Simulation summary

PBE0 predicts that Al on Hf's site next to interstitial H in monoclinic HfO2 (space group P21/c) has a pair binding energy (positive = bound) for (Al_{Hf}-Hᵢ)⁺ from Al_{Hf}⁰ + Hᵢ⁺ of 0.41 eV, a pair binding energy (positive = bound) for (Al_{Hf}-Hᵢ)⁰ from Al_{Hf}⁻ + Hᵢ⁺ of 0.79 eV and a pair binding energy (positive = bound) for (Al_{Hf}-Hᵢ)²⁻ from Al_{Hf}⁻ + Hᵢ⁻ of 0.03 eV.
r²SCAN gives the (101̄) Zr₂TiPd₄As₄ surface (space group Pm, monoclinic) (top layer half a plane of As, then Pd) a workfunction of 4.67 eV.
r²SCAN gives the (221̄) alpha-potassium holmium tungstate surface (top layer O, then KWO) a vertical relaxation of surface oxygen (negative towards the centre of the slab) of -0.16 Å.
r²SCAN predicts that MnNb3S6 (space group P6322) has a closest Nb–S contact distance of 2.48 Å and a closest Mn–S contact distance of 2.51 Å.